Computed values

With PBE+D3(BJ), we obtain for the AuMg3 (0001) surface in P63/mmc, no. 194 (17.0 Å film) (remark: doubtful) a density of states within about 0.2 eV of the Fermi level of 0.348 states/eV per atom.
With MACE-MPA-0 (machine-learned potential), we obtain for MgCa in Cmmm, no. 65 a volume of 31.4 Å³/atom.
Calculations on Va(Nb)^0 in ilmenite-type lithium metaniobate (40-atom cell) with GGA-PBEsol yield a net spin moment of the cell of 4.999 μB and a largest spin moment on one atom of 0.804 μB.
With GGA-PBE, we obtain for the NiPdGe2 (010) surface in P21/m, no. 11 (5.3 Å film) a surface energy of 1.15 J/m2.
In the lab, CoSi2 (Fm-3m) shows a work function of 4.4 eV. With PW91, we obtain for the CaF2-type cobalt disilicide (111) surface (15.3 Å film) a work function of 5.13 eV.
With PET-MAD-S 1.6 (machine-learned potential), we obtain for the (11-20) surface of ScCu2N2I in P-6m2 (4.8 Å film) a surface energy of 0.68 J/m2.
Calculations on As(Se) in NbKSe2 in P63/mmc, no. 194 (under -2% of biaxial strain in the (0001) plane, 1 in 16) with GGA-PBE yield a theoretical widest gap near the Fermi level of 0.715 eV and a theoretical gap between filled and empty levels of 0.000 eV.
With DFT-LDA, we obtain for W substituting for Ta (site 2 of 3) in VTa3Si4 in Pmm2 (16.7% W) a lattice constant a of 3.094 Å, a lattice constant b of 7.841 Å, a lattice constant c of 4.823 Å, a mean distance from the doped site to its 12 nearest neighbours of 2.762 Å and a change in volume per atom of -0.899 %.